Task: estimate the DFT (LDA) result for Zn2HgCdTe2Se2 (Cm, #8) (remark: doubtful: it includes the strain energy of another functional's geometry).
Answer: energy of mixing ΔE_mix (reference states: CdHgZn2Te4 and CdHgZn2Se4, both in space group Cm) 11.95 meV per atom

Task: estimate the DFT (LDA) result for Zn2HgCdTe3Se (Cm, #8) (remark: doubtful: it includes the strain energy of another functional's geometry).
Answer: energy of mixing ΔE_mix (reference states: CdHgZn2Te4 and CdHgZn2Se4, both in space group Cm) 8.457 meV per atom